Computed values

| crystal | space group | case | theory | remark | result | measured |
|---|---|---|---|---|---|---|
| ZnMn2SnO6 | R3 | no spin | PBEsol | - | energy relative to the ferromagnetic start 944.6 meV per Mn atom | - |
| CuHgF5 | C2/m | - | SevenNet-0 (machine-learned potential) | - | shear modulus (Hill average) 16.51 GPa; Young's modulus (Hill average) 43.22 GPa; Poisson's ratio (Hill average) 0.309; longitudinal speed of sound in a polycrystal 3.192 km/s; transverse speed of sound in a polycrystal 1.677 km/s; elastic Debye temperature 228.9 K | - |
| CO2 | P42/mnm | - | r2SCAN+D3(BJ) | - | mean electron mass 0.70 electron masses | - |
| Ir3Co4 | Immm | at 6 GPa | LDA | - | net moment 0.33 μB per atom | - |
| Zn2Hg2SSe3 | P3m1 | +0.8% biaxial strain in the (0001) plane | PBEsol+U | - | energy relative to the unstrained cell 0.833 meV/atom; mean in-plane stress, positive in tension 0.770 GPa | - |
| chalcopyrite CdGeAs2 | I-42d | - | HSE06 | - | calculated smallest direct gap 0.475 eV | band gap 0.53 eV |
| Ba4TiRuO8 | Cmmm | - | HSE06 | - | calculated band gap 1.71 eV | - |
| MnFe2Co4Pd2 | P3m1 | - | MS0 | - | net moment 1.86 μB per atom | - |
| Cu3VSSe3 | R3m | - | PET-OMat-S+D3(BJ) (machine-learned potential) | - | volume 20.0 Å³ per atom | - |
| FeCoPI | Pmm2 | - | r²SCAN | - | density of states within about 0.2 eV of the Fermi level 0.517 states/eV per atom; mean Fermi velocity 3.185 10⁵ m/s | - |
| MnAuZn6 | P4/mmm | spins alternating (110) planes | MS0 | - | density of states within about 0.4 eV of the Fermi level 0.296 states/eV per atom; largest spin moment on one atom 3.451 μB | - |
| TaW2S4Se2 | Cm | - | rev-vdW-DF2 | - | volume 19.2 Å³ per atom | - |
| Pt2S2SeTe | P21/m | at 1 GPa | r2SCAN+D3(BJ) | - | density of states within about 0.4 eV of the Fermi level 0.222 states/eV per atom | - |
| TlGaAl3O8 | Cm | - | PBEsol | - | calculated band gap 0.00 eV | - |
| YFeIrSi2 | I-4m2 | +2% biaxial strain in the (001) plane | HISS+SOC | - | density of states within about 0.2 eV of the Fermi level 0.258 states/eV per atom; energy relative to the unstrained cell 13.79 meV/atom; mean in-plane stress, positive in tension 6.999 GPa | - |
| Sc2BiSbTe6 | Cm | - | PET-OMat-S+D3(BJ) (machine-learned potential) | - | energy of formation -0.69 eV per atom | - |
| PbSb2O6 | P-31m | -4.5% biaxial strain in the (0001) plane | LAK | - | mean electron mass 0.38 electron masses | - |
| Mn2CoPb3 | Cmmm | - | PET-OMat-S (machine-learned potential) | - | bulk modulus 1 GPa | - |
| Ti7Mo | P4/mmm | - | r²SCAN | - | density of states within about 0.2 eV of the Fermi level 1.861 states/eV per atom | - |
| HfZr5GaSb2 | Amm2 | - | r²SCAN | - | lattice constant a 3.926 Å; lattice constant b 13.19 Å; lattice constant c 7.603 Å; density 7.998 g/cm³; mean distance to the nearest neighbour 2.862 Å; shortest distance from Hf to its first shell of neighbours 2.690 Å | - |
| Hf2Mn3Fe | R-3m | - | MACE-MPA-0 (machine-learned potential) | - | volume 14.2 Å³ per atom | - |
| Zr2TiSe3Te3 | P3m1 | at 4.5 GPa | rev-vdW-DF2 | - | volume 23.7 Å³ per atom | - |
| Co3Pt4Cu5 | P3m1 | - | HSE12s | doubtful: the cell isn't fully relaxed | net moment 0.62 μB per atom | - |
| Sr2Zn3Al | P-6m2 | - | r²SCAN | - | energy of formation -0.25 eV per atom | - |